{"formula": "CoNi₂Sn₄", "sg": "C2/m", "xc": "r2SCAN meta-GGA", "shear modulus μ [GPa]": 55, "tensile modulus [GPa]": 143}
{"formula": "C15 ScIr2", "sg": "Fd-3m", "xc": "GGA-PBE", "shear modulus μ [GPa]": 101, "tensile modulus [GPa]": 263}